Simulation summary

Hf2WC3 (R-3m, No. 166) was studied in r²SCAN, where its magnetic moment per atom equals 0.00 μB/atom.
Tl2SiTe2Se (P21/c, No. 14) was studied in r²SCAN+rVV10, where its ρ equals 6.86 g/cm^3, its energy relative to competing phases equals 12 meV per atom and its atomisation energy per atom equals 3.22 eV/atom.